First-principles data

In4NPBi2 [P3m1] | TM | density of states within about 0.2 eV of the Fermi energy: 0.401 states/eV per atom
InGaN₂ [R3̄m, no. 166] | r2SCAN meta-GGA (remark: without LO-TO splitting) | highest Γ-point phonon frequency: 591 1/cm
Nb₄Co₃Ni₃Al₂ [Pm, no. 6] | rMS-RPBEl | calculated VBM–CBM gap: 0.00 eV
RhCoNi₂Ag₂ [Cm, no. 8] | MACE-MPA-0 (machine-learned potential) (remark: without LO-TO splitting) | highest Γ-point phonon frequency: 244 1/cm
RbMgCrCl₆ [P312, no. 149], spins alternating (0001) planes | r2SCAN meta-GGA | unit-cell parameter a: 6.294 Å | unit-cell edge length c: 7.385 Å | ρ: 2.454 g/cm^3 | mean nearest-neighbour (NN) spacing: 2.476 Å
PdPt3Ga8 [Pm-3m] | r2SCAN meta-GGA (remark: doubtful) | density of states within about 0.4 eV of the Fermi energy: 0.335 states/eV per atom
MnBiO4 [I41/amd], spins parallel | r2SCAN meta-GGA | largest single-site spin moment (m_max): 1.794 μ_B
SiSn [I-4m2] | DFT-LDA | ΔH_f: 0.36 eV atom⁻¹
NiGaSi₂O₆ [R3, no. 146], R3 order with 50% unlike pairs | HSE06 hybrid DFT | largest single-site spin moment (m_max): 1.695 μ_B
Ag₃SnTe₄ [Pmn2₁, no. 31] | DFT (PBEsol) | volume per atom: 31.5 Å3/atom
NiCo4Pd [P3m1], on the lattice of PtCo4Pd | DFT-LDA | magnetic moment: 1.30 μ_B/atom
Ca₄SrTe₅ [R3̄m, no. 166] | DFT (PBEsol) | directional harmonic mean hole mass ⟨1/m_h*⟩⁻¹: 0.307 m0
Rh₃P₂ [P4̄m2, no. 115] | HSE06 hybrid DFT | density of states within about 0.2 eV of the Fermi energy: 0.332 states/eV per atom
Sr2AlBiO6 [I4/m] | SevenNet-0 (machine-learned potential) (remark: without LO-TO splitting) | highest Γ-point phonon frequency: 630 1/cm
Cs₂Ca₂PAs [P4mm, no. 99] | PBEsol+D3(BJ) | ΔH_f: -0.91 eV atom⁻¹
Ta₆AgAu [Pm3̄, no. 200] | EAM (force field) | bulk modulus: 175 GPa
Ti₂CoSb [P2₁/m, no. 11] | optPBE-vdW | calculated VBM–CBM gap: 0.00 eV
Ca₃Hg₃As₂Sb [P6̄2m, no. 189] | LAK (remark: doubtful: it includes the strain energy of another functional's geometry) | ΔH_f: -0.43 eV atom⁻¹
Hf4AlC2Se [P-6m2] | GAM | density of states within about 0.2 eV of the Fermi energy: 0.176 states/eV per atom
CaZnSb₂ [I4/mmm, no. 139] | DFT (PBEsol) | arithmetic mean of the Voigt and Reuss shear moduli: 25.81 GPa | Hill-averaged Young's modulus: 65.08 GPa | elastic stiffness c11: 101.8 GPa | elastic stiffness c12: 43.16 GPa | elastic stiffness c13: 23.90 GPa | elastic stiffness c33: 52.49 GPa
Sc5CoGa4 [P4/mmm], -2% biaxial strain in the (001) plane | DFT (PBEsol) | unit-cell parameter a: 3.138 Å | unit-cell edge length c: 17.57 Å | ρ: 5.402 g/cm^3 | mean nearest-neighbour (NN) spacing: 2.810 Å | minimum first-shell coordination distance d_min of Ga: 2.862 Å | distance from Ga to its farthest first-shell neighbor: 3.654 Å
FeIr₃ [Pm3̄m, no. 221], -1.6% uniaxial strain along [001] | DFT (PBEsol) | volume per atom: 13.3 Å3/atom
CaAg₆Ge₂ [P4/mmm, no. 123], +1% biaxial strain in the (001) plane | DFT (PBEsol) | density of states within about 0.2 eV of the Fermi energy: 0.272 states/eV per atom | E_strain: 0.917 meV/atom | ⟨σ_∥⟩ (tension positive): 0.804 GPa
fergusonite LuNbO₄, +1% uniaxial strain along [010] | HSE06 hybrid DFT (remark: doubtful) | electron effective mass: 1.39 m0
Nb2SSeTe2 [P3m1], P3m1 order with 31% unlike pairs | RPA@r2SCAN | total energy with respect to the P3m1 configuration with 8% unlike-atom pairs: -2.030 meV/atom
Zr₃Ti₃Sn₂Ge [P6̄2m, no. 189] | DFT (PBEsol) | volume per atom: 19.4 Å3/atom
VNi₈ [I4/mmm, no. 139] | LDA (VWN) | magnetic moment: 0.00 μ_B/atom
TiMoSiC₃ [P3m1, no. 156] | DFT (PBEsol) | ΔH_f: 0.09 eV atom⁻¹
FePd₄Ni₄ [I4/mmm, no. 139] | WC | density of states within about 0.2 eV of the Fermi energy: 1.056 states/eV per atom | spin polarization near the Fermi level: -68.97 % | largest single-site spin moment (m_max): 3.162 μ_B
Mg₃In₂O₆ [R3m, no. 160] | HSE06 hybrid DFT | calculated VBM–CBM gap: 2.93 eV
hexagonal Ni₃In | DFT-LDA | density of states within about 0.2 eV of the Fermi energy: 1.131 states/eV per atom | spin polarization near the Fermi level: -38.81 % | largest single-site spin moment (m_max): 0.159 μ_B
FePtPd₃Ni₃ [Pmm2, no. 25] | SevenNet-0 (machine-learned potential) | volume per atom: 13.4 Å3/atom